| Compound | Case | Method | Length of the shorter of the two newly formed Si–C bonds in the product [Å] | Newly formed Si-C bond length in the product (longer of two) [Å] |
|---|---|---|---|---|
| otherwise H-terminated diamond (111) surface | reaction SiH2(g) → SiH2* (addition to dangling bonds; the Si atom bridges the two sites) at two neighbouring top atoms (bare C and bare C), 0.88 nm² cell | r²SCAN+rVV10 | 1.99 | 1.99 |